Calculated properties

formula, system, functional, remark, result
clean tungsten (110) surface, "p-toluidine adsorbed, surface cell area 1.13 nm²", transition-state theory on optB88-vdW//r2SCAN+rVV10, not checked against measurements, activation energy for molecular desorption from the Arrhenius equation at 250 °C 3.02 eV; log10 of the first-order rate constant for molecular desorption in s⁻¹ at 150 °C -15.6; log10 of the first-order rate constant for molecular desorption in s⁻¹ at 250 °C -8.7; log10 of the first-order rate constant for molecular desorption in s⁻¹ at 350 °C -4.1; log10 of the first-order rate constant for molecular desorption in s⁻¹ at 450 °C -0.7
amorphous HfO₂ film surface with an areal OH density of 6.7/nm², "tetrakis(dimethylamido)hafnium adsorbed on a full inhibitor layer of bis(dimethylamino)dimethylsilane (bound by SiMe2(NMe2)2 + H* → SiC4H12N* + C2H7N; 1.7 per nm²), surface cell area 1.19 nm²", transition-state theory on rev-vdW-DF2//r2SCAN+rVV10, not checked against measurements; one patch of a glass that a learned potential made; with estimated vibrations, activation energy for molecular desorption from the Arrhenius equation at 250 °C 0.63 eV; log10 of the first-order rate constant for molecular desorption in s⁻¹ at 150 °C 11.6; log10 of the first-order rate constant for molecular desorption in s⁻¹ at 250 °C 13.0
methylated amorphous SiO₂ with 2.8 Si-CH₃/nm² and 1.4 OH/nm² (model of SiOCH), "(benzene)(1,3-cyclohexadiene)ruthenium adsorbed on a full inhibitor layer of (dimethylamino)trimethylsilane (bound by SiMe3(NMe2) + H* → SiC3H9* + C2H7N; 0.7 per nm²), surface cell area 1.45 nm²", transition-state theory on r2SCAN+rVV10, not checked against measurements; one patch of a glass that a learned potential made; the slab may have a lower form; with estimated vibrations, "activation energy for molecular desorption from the Arrhenius equation at 250 °C 0.52 eV; lg(A/s⁻¹) for desorption of the undissociated molecule, T = 250 °C 17.9; log10 of the first-order rate constant for molecular desorption in s⁻¹ at 150 °C 11.7; log10 of the first-order rate constant for molecular desorption in s⁻¹ at 250 °C 12.9"
clean ruthenium (0001) surface, "bis(ethylcyclopentadienyl)ruthenium adsorbed on a full inhibitor layer of benzenethiol (bound by PhSH → C6H5* + S* + ½ H2; 1.9 per nm²), less one molecule per cell,, surface cell area 1.57 nm²", transition-state theory on r2SCAN+rVV10, "not checked against measurements; the inhibitors move aside, over an unknown barrier; with estimated vibrations", "activation energy for molecular desorption from the Arrhenius equation at 250 °C 1.89 eV; lg(A/s⁻¹) for desorption of the undissociated molecule, T = 250 °C 18.5; log10 of the first-order rate constant for molecular desorption in s⁻¹ at 150 °C -4.1; log10 of the first-order rate constant for molecular desorption in s⁻¹ at 250 °C 0.3; log10 of the first-order rate constant for molecular desorption in s⁻¹ at 350 °C 3.2"
amorphous TiO₂ film surface with an areal OH density of 4.1/nm², "bis(ethylcyclopentadienyl)ruthenium adsorbed on a full inhibitor layer of acetylacetone (enol) (bound by Hacac + OH* → C5H7O2* + H2O; 2.0 per nm²), surface cell area 1.46 nm²", transition-state theory on optB88-vdW//r2SCAN+rVV10, not checked against measurements; one patch of a glass that a learned potential made; with estimated vibrations, activation energy for molecular desorption from the Arrhenius equation at 250 °C 1.31 eV; log10 of the first-order rate constant for molecular desorption in s⁻¹ at 150 °C 2.6; log10 of the first-order rate constant for molecular desorption in s⁻¹ at 250 °C 5.6; log10 of the first-order rate constant for molecular desorption in s⁻¹ at 350 °C 7.6
"amorphous Ta2O5 with 4.7 OH per nm², carrying the product of O-H* + Ru(dmbd)(CO)3 → O-Ru(CO)3(dmbd·H)*", "H2 adsorbed, surface cell area 1.27 nm²", transition-state theory on rev-vdW-DF2//r2SCAN+rVV10, not checked against measurements; one patch of a glass that a learned potential made; the precursor's own reaction is doubtful; the slab has a lower form, activation energy for molecular desorption from the Arrhenius equation at 250 °C 0.02 eV; log10 of the first-order rate constant for molecular desorption in s⁻¹ at 150 °C 12.4; log10 of the first-order rate constant for molecular desorption in s⁻¹ at 250 °C 12.5; log10 of the first-order rate constant for molecular desorption in s⁻¹ at 350 °C 12.5; log10 of the first-order rate constant for molecular desorption in s⁻¹ at 450 °C 12.5
clean TiN(100), "MoF6 adsorbed on a full inhibitor layer of aniline (bound by aniline → C6H6N* + ½ H2; 4.5 per nm²), less one molecule per cell,, surface cell area 1.78 nm²", transition-state theory on r2SCAN+rVV10, "not checked against measurements; it binds more strongly between the inhibitors; the adsorbed precursor is ionized, so this holds only at about one per cell; with estimated vibrations", "activation energy for molecular desorption from the Arrhenius equation at 400 °C 1.39 eV; lg(A/s⁻¹) for desorption of the undissociated molecule, T = 400 °C 15.3; log10 of the first-order rate constant for molecular desorption in s⁻¹ at 250 °C 1.9; log10 of the first-order rate constant for molecular desorption in s⁻¹ at 400 °C 4.9; log10 of the first-order rate constant for molecular desorption in s⁻¹ at 550 °C 6.8"
clean copper (111) surface, "bis(cyclopentadienyl)cobalt adsorbed, surface cell area 0.88 nm²", transition-state theory on optB88-vdW//r2SCAN+rVV10, not checked against measurements, activation energy for molecular desorption from the Arrhenius equation at 250 °C 1.02 eV; log10 of the first-order rate constant for molecular desorption in s⁻¹ at 150 °C 4.9; log10 of the first-order rate constant for molecular desorption in s⁻¹ at 250 °C 7.2; log10 of the first-order rate constant for molecular desorption in s⁻¹ at 350 °C 8.8; log10 of the first-order rate constant for molecular desorption in s⁻¹ at 450 °C 9.9
clean molybdenum (110) surface, "MoO2Cl2 adsorbed on a full inhibitor layer of butylphosphonic acid (bound by BuPO3H2 → PC4H10O3* + ½ H2; 5.9 per nm²), surface cell area 1.54 nm²", transition-state theory on rev-vdW-DF2//r2SCAN+rVV10, "not checked against measurements; the adsorbed precursor is ionized, so this holds only at about one per cell; with estimated vibrations", activation energy for molecular desorption from the Arrhenius equation at 400 °C 0.50 eV; log10 of the first-order rate constant for molecular desorption in s⁻¹ at 250 °C 11.5; log10 of the first-order rate constant for molecular desorption in s⁻¹ at 400 °C 12.7
"native oxide of molybdenum, modeled as amorphous MoO₃ with 4.1 OH per nm²", "tetrakis(tert-butoxo)hafnium adsorbed, surface cell area 1.46 nm²", transition-state theory on ωB97M-V//r2SCAN+rVV10, not checked against measurements; one patch of a glass that a learned potential made, activation energy for molecular desorption from the Arrhenius equation at 250 °C 1.25 eV; log10 of the first-order rate constant for molecular desorption in s⁻¹ at 150 °C 8.1; log10 of the first-order rate constant for molecular desorption in s⁻¹ at 250 °C 11.0; log10 of the first-order rate constant for molecular desorption in s⁻¹ at 350 °C 12.9
amorphous Si3N4 with 4.3 NH2 and 4.3 NH per nm², "methoxo(methyl)bis(methylcyclopentadienyl)hafnium adsorbed on a full inhibitor layer of acetic acid (bound by AcOH + NH2* → C2H3O2* + NH3; 4.3 per nm²), less one molecule per cell,, 1.16 nm² cell", transition-state theory on HSE06-D3(BJ)//r2SCAN+rVV10, not checked against measurements; one patch of a glass that a learned potential made; the slab has a lower form; with estimated vibrations, activation energy for molecular desorption from the Arrhenius equation at 250 °C 1.00 eV; log10 of the first-order rate constant for molecular desorption in s⁻¹ at 150 °C 6.9; log10 of the first-order rate constant for molecular desorption in s⁻¹ at 250 °C 9.2; log10 of the first-order rate constant for molecular desorption in s⁻¹ at 350 °C 10.7
"bare cubic TaN(100), distorted", "MoO2Cl2 adsorbed, surface cell area 1.54 nm²", transition-state theory on optB88-vdW//r2SCAN+rVV10, not checked against measurements; its electronic state is in doubt; the ideal slab's distortion is peculiar to this cell, activation energy for molecular desorption from the Arrhenius equation at 250 °C 5.88 eV; log10 of the first-order rate constant for molecular desorption in s⁻¹ at 150 °C -50.5; log10 of the first-order rate constant for molecular desorption in s⁻¹ at 250 °C -37.1; log10 of the first-order rate constant for molecular desorption in s⁻¹ at 350 °C -28.0; log10 of the first-order rate constant for molecular desorption in s⁻¹ at 450 °C -21.5
hydroxylated m-ZrO₂(1̄11) with 4.5 bridging OH/nm², "MoCl5 adsorbed on a full inhibitor layer of (dimethylamino)trimethylsilane (bound by SiMe3(NMe2) + H* → SiC3H9* + C2H7N; 3.0 per nm²), less one molecule per cell,, surface cell area 1.33 nm²", transition-state theory on HSE06-D3(BJ)//r2SCAN+rVV10, not checked against measurements; with estimated vibrations, activation energy for molecular desorption from the Arrhenius equation at 400 °C 2.21 eV; log10 of the first-order rate constant for molecular desorption in s⁻¹ at 250 °C -3.5; log10 of the first-order rate constant for molecular desorption in s⁻¹ at 400 °C 1.2; log10 of the first-order rate constant for molecular desorption in s⁻¹ at 550 °C 4.2
amorphous Al₂O₃ film surface with an areal OH density of 7.2/nm², "FC6H4NH2 adsorbed, surface cell area 1.11 nm²", transition-state theory on optB88-vdW//r2SCAN+rVV10, not checked against measurements; one patch of a glass that a learned potential made; the slab has a lower form, activation energy for molecular desorption from the Arrhenius equation at 250 °C 1.38 eV; log10 of the first-order rate constant for molecular desorption in s⁻¹ at 150 °C 1.9; log10 of the first-order rate constant for molecular desorption in s⁻¹ at 250 °C 5.1; log10 of the first-order rate constant for molecular desorption in s⁻¹ at 350 °C 7.2; log10 of the first-order rate constant for molecular desorption in s⁻¹ at 450 °C 8.7
clean iridium (111) surface, "tricarbonyl(trimethylenemethane)ruthenium adsorbed, surface cell area 1.02 nm²", transition-state theory on optB88-vdW//r2SCAN+rVV10, not checked against measurements; the adsorbed molecule has a nearly broken bond, activation energy for molecular desorption from the Arrhenius equation at 250 °C 2.92 eV; log10 of the first-order rate constant for molecular desorption in s⁻¹ at 150 °C -16.1; log10 of the first-order rate constant for molecular desorption in s⁻¹ at 250 °C -9.4; log10 of the first-order rate constant for molecular desorption in s⁻¹ at 350 °C -4.9; log10 of the first-order rate constant for molecular desorption in s⁻¹ at 450 °C -1.7